## ordered Cd0.5Hg0.5Se (space group P3m1, no. 156)
DFT (PBEsol) results
bulk elastic modulus: 52 GPa

## Janus SnSSe
rev-vdW-DF2 results
bulk elastic modulus: 34 GPa

## PdPtNi2 (space group P2/m, no. 10)
SevenNet-0 (machine-learned potential) results
bulk elastic modulus: 200 GPa

## MgZn2Se3 (space group Imm2, no. 44)
DFT (LDA) results
bulk elastic modulus: 64 GPa